DFT results

HSE gives PtSe2O5 (C2/c) a calculated VBM–CBM gap of 2.40 eV.
HSE predicts that Ba3Al2Bi4 (C2/c) has a calculated VBM–CBM gap of 0.79 eV.
HSE predicts that NiCr2V3(PO4)6 (P1) has a calculated VBM–CBM gap of 1.78 eV.
HSE gives LiYSc4S8 (R3m) a calculated VBM–CBM gap of 2.81 eV.
r²SCAN predicts that Ti4TaMo (C2/m) has a calculated VBM–CBM gap of 0.00 eV.
HSE predicts that K3Y3USe8 (R-3m) has a calculated VBM–CBM gap of 2.55 eV.
HSE gives Cu2NiAsS4 (I-42m) a calculated VBM–CBM gap of 0.00 eV.
HSE predicts that Ba3Ge6O9N4 (P3) has a calculated VBM–CBM gap of 4.76 eV.
r²SCAN predicts that TaZnAl2 (I4/mmm) has a calculated VBM–CBM gap of 0.00 eV.
r²SCAN gives Ca2MgS3 (Immm) a calculated VBM–CBM gap of 3.06 eV.
r²SCAN predicts that La2Ag4ZnGa3 (P-4m2) has a calculated VBM–CBM gap of 0.00 eV.
HSE gives Cd2TcBr8 (C2/m) a calculated VBM–CBM gap of 2.38 eV.
r²SCAN predicts that Ni7Ga3 (C2/m) has a calculated VBM–CBM gap of 0.00 eV.
HSE predicts that CuCm2(SO4)2(TeO3)2 (P-1) has a calculated VBM–CBM gap of 4.36 eV.
HSE predicts that ScPSe3S (P-1) has a calculated VBM–CBM gap of 1.85 eV.
HSE predicts that FrAgF5 (Immm) has a calculated VBM–CBM gap of 1.36 eV.